DFT results

crystal & symmetry & system & method & remark & result \\
\hline
hexagonal AgAl₃ & P-6m2 & - & r2SCAN & without LO-TO splitting & top zone-centre optical mode 327 cm^-1 \\
monoclinic IMn₂P & Cm & -2% [100] uniaxial strain & HSE06 & - & net magnetic moment μ 0.00 μB per atom \\
trigonal ordered Sc₀.₅In₀.₂₅Ga₀.₂₅N & P3m1 & keeping the Sc₂InAlN₄ lattice & PBE & - & orientationally averaged effective hole mass (harmonic average) 0.630 m0 \\
monoclinic CaLi₂S₄Zr & Pc & - & SevenNet-l3i5 (machine-learned potential) & - & lowest q = 0 optical phonon frequency ν_opt (minus sign if imaginary) 64.09 cm^-1 \\
trigonal CHfNZr & P3m1 & +2.4% [1-100] uniaxial strain & r2SCAN & - & average lateral strain -0.467 % \\
BaCaMn2Bi4 & P4mm & +2% biaxial strain in the (100) plane & PBEsol & not the ground state & net magnetic moment μ 0.98 μB per atom \\
Sr2HfRuO6 & P4/mmm & - & PBEsol & doubtful & net magnetic moment μ 0.04 μB per atom \\
Mo12Pt2AgAl & P2/m & - & MACE-MPA-0 (machine-learned potential) & - & atomic volume 15.7 A^3/atom \\
trigonal ordered InP₀.₇₅As₀.₂₅ & P3m1 & - & PBEsol & - & lowest q = 0 optical phonon frequency ν_opt (minus sign if imaginary) 39.51 cm^-1 \\
GeSi5 & I-4m2 & at 2 GPa & PET-OMAD-S (machine-learned potential) & - & atomic volume 20.0 A^3/atom \\
ordered ZrS₁.₂₅Se₀.₇₅ & - & two-dimensional crystal, isotropic in-plane strain of +3.2% & PBE & - & calculated minimum direct energy gap 1.089 eV \\
cubic AgBiCs₂F₆ & Fm-3m & - & r2SCAN & - & average electron effective mass 0.74 m0 \\
rhombohedral ordered Cd₀.₆Hg₀.₄Te & R3m & - & Stillinger-Weber (force field) & - & single-crystal elastic constant C44 15.91 GPa; Poisson's ratio (Hill) 0.318; vL (polycrystal) 3.127 km/s; polycrystalline shear wave velocity 1.615 km/s; Debye temperature from elastic constants 166.4 K \\
Sc4InN5 & R-3m & - & PBE & - & atomic volume 11.8 A^3/atom \\
orthorhombic CoFe₅Mn₂ & Amm2 & - & PBEsol & - & formation enthalpy 0.07 eV per atom \\
cubic I₃NaPb & Pm-3m & - & PET-OMAD-S (machine-learned potential) & - & atomic volume 47.8 A^3/atom \\